Computed values

ordered Si₀.₅Ge₀.₅O₂ [C222₁] / PET-OMat-S (machine-learned potential) / energy of mixing from SiO2 and GeO2 in the P212121 structure: 15.03 meV/atom
Si3GeO8 [P21212] / HSE06 / energy of mixing from SiO2 and GeO2 in the P212121 structure: 7.279 meV/atom